Simulation summary

When V3Mn3Sn2 (space group Pm) is calculated with PBE (remark: doubtful), the density of states within about 0.2 eV of the Fermi level is 0.750 states/eV per atom, the spin polarisation near the Fermi level is 5.47 % and the largest spin moment on one atom is 1.727 μB. When NaCl-type tin monophosphide is calculated with revTPSS, the density of states within about 0.2 eV of the Fermi level is 0.321 states/eV per atom and the mean Fermi velocity is 13.86 10⁵ m/s. When Au1 Sc1 Zn2 (space group Fm-3m, #225) is calculated with PBEsol+SOC, the density of states within about 0.2 eV of the Fermi level is 0.324 states/eV per atom and the mean Fermi velocity is 6.165 10⁵ m/s. When Co1 Ni6 Pt1 (space group R-3m, #166) is calculated with PBEsol, the density of states within about 0.2 eV of the Fermi level is 1.584 states/eV per atom, the spin polarisation near the Fermi level is -62.18 % and the largest spin moment on one atom is 1.937 μB. When ordered Ba<sub>0.5</sub>Sr<sub>0.5</sub>MoO<sub>3</sub> (space group P4/mmm, #123) (-1% biaxial strain in the (110) plane) is calculated with PBEsol (remark: doubtful), the density of states within about 0.2 eV of the Fermi level is 0.350 states/eV per atom and the energy relative to the unstrained cell is 3.046 meV/atom. We ran r²SCAN on ordered Zr<sub>0.5</sub>Ti<sub>0.5</sub>TaSi<sub>2</sub> (space group Pmmm, #47) (at 6 GPa) and found that its density of states within about 0.2 eV of the Fermi level is 0.412 states/eV per atom. We ran r²SCAN on C5 Si3 Ta2 (space group I-4m2, #119) and found that its density of states within about 0.2 eV of the Fermi level is 0.409 states/eV per atom. When CuAuSn8 (space group C222) is calculated with r²SCAN (remark: doubtful), the density of states within about 0.2 eV of the Fermi level is 0.414 states/eV per atom. We ran WC on Ga1 N2 Y1 (space group P4/mmm, #123) (remark: doubtful) and found that its density of states within about 0.2 eV of the Fermi level is 0.148 states/eV per atom. When TaGe (space group F-43m) is calculated with PBEsol, the density of states within about 0.2 eV of the Fermi level is 0.827 states/eV per atom, the mean Fermi velocity is 3.798 10⁵ m/s, the elastic constant C11 is 104.5 GPa, the elastic constant C12 is 93.77 GPa and the elastic constant C44 is -15.26 GPa. When Ge5 Pb1 Si4 (space group Cm, #8) is calculated with revPBE (remark: doubtful), the density of states within about 0.2 eV of the Fermi level is 0.056 states/eV per atom. We ran PBE on ordered K<sub>0.25</sub>Na<sub>0.75</sub>In<sub>0.5</sub>Al<sub>0.5</sub> (space group P-4m2, #115) (+1% uniaxial strain along [110]) and found that its density of states within about 0.2 eV of the Fermi level is 0.194 states/eV per atom. We ran PBEsol on MnTe (manganese(II) telluride) (space group P6<sub>3</sub>/mmc, #194) (+2.25% shear strain between [11-20] and [0001]) (remark: doubtful) and found that its density of states within about 0.2 eV of the Fermi level is 0.348 states/eV per atom. We ran LDA on GaS (space group P63/mmc) (started as NiAs type) and found that its density of states within about 0.2 eV of the Fermi level is 0.273 states/eV per atom, its mean Fermi velocity is 8.550 10⁵ m/s and its energy relative to the P63mc structure is 201.0 meV/atom. We ran PBEsol on Ga4 Na1 (space group I4/mmm, #139) (-0.5% uniaxial strain along [001]) and found that its density of states within about 0.2 eV of the Fermi level is 0.211 states/eV per atom, its energy relative to the unstrained cell is 0.139 meV/atom and its uniaxial stress, positive in tension is -0.569 GPa. When PbSi4C3Ge2 (space group P3m1) is calculated with rev-vdW-DF2, the density of states within about 0.2 eV of the Fermi level is 0.152 states/eV per atom.